Calculated properties

formula & space group & case & method & remark & result \\
\hline
3C-carborundum & #216 & B–H defect pair (B$_{C}$–H$_{i}$), 3C polytype, charge +1, spin 1/2, about C2v symmetry, nucleus: C with 4 Si at 1.88 to 1.90 Å, 3.1 Å from the atom with the most spin, mean of 2 alike & HSE06 hybrid DFT & probably depends on the cell's size & isotropic ¹³C hyperfine coupling a 9.39 MHz; axial ¹³C hyperfine coupling b (A∥ = a + 2b) 8.32 MHz; net spin on the atom (in its Voronoi cell) 0.075 electrons; net s spin on the atom (in its PAW sphere) 0.003 electrons; net p spin on the atom (in its PAW sphere) 0.046 electrons \\
carbon & #227 & O–Sn defect pair (O$_{C}$–Sn$_{C}$), charge -1, spin 1/2, about C1 symmetry, nucleus: C with 4 C at 1.52 to 1.55 Å, 2.28 Å from the atom with the most spin & PBEsol on HSE06 geometries & - & isotropic ¹³C hyperfine coupling a 48.6 MHz; axial ¹³C hyperfine coupling b (A∥ = a + 2b) 4.47 MHz; net spin on the atom (in its Voronoi cell) 0.043 electrons \\